According to optB88-vdW, a film with its surfaces parallel to the (11$\bar{2}$0) planes of BaZnGe (about 9 Å thick, with La for the outermost Ba) has a WF of 3.2 eV. According to r²SCAN+SOC, the TaAsTe(001) surface (Immm, orthorhombic) (19.3 Å film) has a WF of 4.9 eV. According to r²SCAN+rVV10, the (100) surface of CrIr (Cmmm) (11.4 Å film) (remark: doubtful: the run may have ended in a false, metastable or unconverged electronic or spin state) has a WF of 4.3 eV. At the GGA-PBEsol level, the half-Heusler ThRhSb(110) surface (7.0 Å film) shows a WF of 3.5 eV. According to GGA-PBEsol, the (11-20) surface of MgLaNi2Ga2 (P-3m1) (6.3 Å film) has a WF of 4.0 eV. At the r²SCAN+SOC level, the Y$_{4}$Ru$_{2}$Ag(10$\bar{1}$1) surface (R$\bar{3}$m, rhombohedral) (8.2 Å film) shows a WF of 2.5 eV. According to GGA-PBEsol, the (100) surface of LaFeSn3 (I4mm) (4.7 Å film) has a WF of 4.1 eV. At the r²SCAN+SOC level, the (100) surface of Sc3Pd7 (C2/m) (21.1 Å film) shows a WF of 3.6 eV.